Task: estimate the HSE06-D3(BJ)//r2SCAN+rVV10 with a ωB97M-V cluster correction result for the reaction Ga(CH3)3(g) → Ga(CH3)2* + CH3* (dissociative adsorption) at the two atoms of one dimer (bare Si and bare Si) on otherwise H-saturated Si(001)(2×1) (2.36 nm² supercell) (remark: not checked against measurements).
Answer: energy of the product relative to the separated reactants -3.00 eV

Task: estimate the B3LYP-D4/C-PCM with no outer waters result for the neutral complex [MoO2(C6H7O7)(OH)] in water (distorted octahedral, singlet, ligand bound by 1 alcohol O and 2 carboxyl O, protonated at carboxyl O ×3; ligand, in any protonation state: citrate).
Answer: highest vibrational wavenumber in the harmonic approximation 3759 cm^-1

Q: What does r2SCAN+rVV10 give for C2H4 adsorbed on 4H-SiC(0001) with monolayer OH termination of the top Si atoms (undissociated, 1.02 molecules/nm²) (remark: not checked against measurements; an idealized termination)?
A: The adsorption energy, defined as E(adsorbate/surface) − E(surface) − E(free adsorbate) is -0.22 eV.

Task: estimate the harmonic transition-state theory on rev-vdW-DF2 result for the elementary step CH3NC(CH3)NCH2* → CH3CNCH3* + CH2N* on θ-CuAl2(001) with Al termination (remark: this method missed its lab check on barriers).
Answer: log10 of the forward rate coefficient in s⁻¹ at 200 °C 2.9, log10 of the forward rate coefficient in s⁻¹ at 300 °C 4.5, log10 of the forward rate coefficient in s⁻¹ at 400 °C 5.7, base-10 logarithm of the per-site reverse rate constant in s⁻¹ at 300 °C and unit coverages 4.1 and log10 of the probability of reaction per surface impingement from the gas at 300 °C 0.0

Task: estimate the PBEsol ΔSCF on HSE06 geometries result for a Si atom (bonded to 1 N at 1.80 Å and 3 C at 1.91 to 1.95 Å; 1.3 Å into the 4H-SiC from the interface at the C face (000-1) of 4H-SiC) in a stack of nitrided SiO2/4H-SiC (polar faces) (remark: atoms' shifts narrowly missed their lab check; one small model of the interface; the frozen core made Si's shifts 12% too large in test molecules).
Answer: Si 2p BE shift (reference: mean peak position inside the 4H-SiC) 0.64 eV, initial-state Si 2p binding-energy shift, referenced to the average in the 4H-SiC interior 0.55 eV and final-state (relaxation) component of the Si 2p chemical shift referenced to the mean peak position inside the 4H-SiC 0.09 eV

Task: estimate the r²SCAN result for an O atom (bonded to 2 Ga and 1 Zn; 2.91 Å from the defect) at an O vacancy (charge +2; the missing O was bonded to 1 In, 1 Ga and 2 Zn; nearest metals Zn at 1.9 Å, Ga at 2.4 Å, Zn at 2.5 Å, In at 2.6 Å and Ga at 3.4 Å) in amorphous InGaZnO4 (remark: such values missed their lab check; a learned potential made the glass; includes a lasting rearrangement of the glass).
Answer: C_Q(¹⁷O) 5.72 MHz and EFG tensor asymmetry 0.53

Q: What does r2SCAN + T-matrix and Boltzmann transport give for Au at a substitutional site in alpha-Ge (charge state -1, free-carrier scattering neglected) (remark: this method missed its lab check on dopants that give free carriers; rough, as its electronic state depends on the k-points; sensitive to a small gap between the defect's levels)?
A: The lattice thermal conductivity (LTC) with 1 × 10^17 defects/cm^3 at room temperature is 59.9 W/mK, the lattice thermal conductivity at room temperature for a defect concentration of 1 × 10¹⁸ cm⁻³ is 56.6 W/mK, the phonon contribution to the thermal conductivity at room temperature with 1 × 10¹⁹ defects per cm³ is 43.3 W/mK and the kph (300 K, defect conc. 1e20 cm⁻³) is 21.2 W/mK.

Task: estimate the r2SCAN with a full core hole result for an O atom (neighbours In at 2.11 Å (which has 5 O), In at 2.18 Å (6 O), In at 2.18 Å (6 O), In at 2.46 Å (6 O)) in amorphous phase of In-Ga-Zn-O with 2:1:2 cation stoichiometry (quenched structure 2, no defects, broadening of 1 eV, energy axis shifted so the ZnO peak matches experiment) (remark: not checked against measurements; a learned potential made the glass).
Answer: oxygen K-edge photoabsorption cross section at peak 1 of 2 1.27 Mb and maximum cross-section σ_max of O K-edge absorption peak 2 of 2 0.81 Mb

Task: estimate the optB88-vdW//rev-vdW-DF2 result for the decomposition of surface-bound HCO to surface-bound CH and O on Ir(111) already carrying 7.8 O adatoms per nm² (supercell area of 1.03 nm²) (remark: not checked against measurements).
Answer: ΔE_rxn (species adsorbed separately) 0.95 eV

Task: estimate the r2SCAN+rVV10 result for the band of the free O-H stretch of hydrogen-bonded OH2 bonded to Hf (3 modes per cell) on OH-covered monoclinic HfO2(-111) (2.3 terminal OH nm⁻², 2.3 bridging OH nm⁻², 2.3 H2O nm⁻²) (1.3 nm² surface cell) (remark: such values missed their lab check in r2SCAN+rVV10; rough for a hydrogen-bonded group).
Answer: Morse-corrected vibrational frequency 3522 cm^-1

Q: What does optB88-vdW//rev-vdW-DF2 give for *NH2 + *O → *NH + *OH on Co(0001) (remark: the same calculation in rev-vdW-DF2 missed its lab check)?
A: The barrier height from the separately adsorbed reactants is 0.89 eV.

Q: What does r2SCAN+rVV10 give for tricarbonyl(cycloheptatriene)molybdenum adsorbed on a full inhibitor layer of butanal (bound by butanal → C4H7O* + ½ H2; 5.9 per nm²) on bare Mo(110) (1.54 nm² cell)?
A: The smallest separation between an O atom of the molecule and an H atom of an inhibitor is 2.53 Å, the h(Mo) of the precursor above the uppermost heavy atom of the unperturbed layer is 2.1 Å and the Bader charge of the adsorbate is -0.05 e.

Q: What does harmonic transition-state theory on RPBE//rev-vdW-DF2 give for the reaction cyclo[CCCHCHCH]* → CCHCHCHC* on Sc/Si-terminated ScSi(010) (axes c < a < b)?
A: The log10 of the forward rate coefficient in s⁻¹ at 200 °C is 2.2, the log10 of the forward rate coefficient in s⁻¹ at 300 °C is 4.1, the log10 of the forward rate coefficient in s⁻¹ at 400 °C is 5.4 and the log10 of the reverse rate constant in s⁻¹ at 300 °C is 9.1.

Q: What does r2SCAN+rVV10 give for Mn single atom on free-standing 1L h-BN with a four-atom vacancy cluster (one N plus three neighbours) whose 6 rim atoms are substituted by O (at its final position after adsorption) (remark: this method missed its lab check)?
A: The distance from the sheet's mid-plane is 2.24 Å.

Q: What does harmonic transition-state theory on rev-vdW-DF2 give for the reaction C2H2* → 2 CH* on Mo/N-terminated β-Mo2N(001) (remark: this method missed its lab check on barriers)?
A: The log10 of the forward rate coefficient in s⁻¹ at 200 °C is -3.5, the log10 of the forward rate coefficient in s⁻¹ at 300 °C is -0.6, the log10 of the forward rate coefficient in s⁻¹ at 400 °C is 1.5, the base-10 logarithm of the per-site reverse rate constant in s⁻¹ at 300 °C and unit coverages is -10.5 and the log10 of the probability of reaction per surface impingement from the gas at 300 °C is 0.0.

Task: estimate the HSE06 ΔSCF on r2SCAN geometries result for a Zn atom (neighbours O at 1.93, 1.97 and 1.99 Å; H at 1.60 Å; nearest metal In at 2.82 Å; 1.6 Å from the defect) at interstitial H (charge -1; as H on metal; nearest metals Zn at 1.6 Å, In at 2.0 Å, Zn at 2.3 Å, Zn at 2.8 Å and In at 3.3 Å) in amorphous In-Zn oxide (In:Zn = 1:2) (remark: not checked against measurements; a learned potential made the glass; usually not the lowest form at this charge; without the cell's charged background, about 0.2 eV higher per unit of positive charge).
Answer: Zn 2p core-level binding energy shift relative to the Zn average in the defect-free film -0.02 eV